CsSr2Br5 (space group I4/mcm); r2SCAN+rVV10; total magnetic moment per atom 0.00 μB/atom
NiCrSe2 (space group R3m); DFT (r2SCAN); total magnetic moment per atom 0.56 μB/atom
K2MgMnF6 (space group #123); r2SCAN+U; total magnetic moment per atom 0.00 μB/atom
BeB2 (space group #216); r2SCAN+rVV10; total magnetic moment per atom 0.00 μB/atom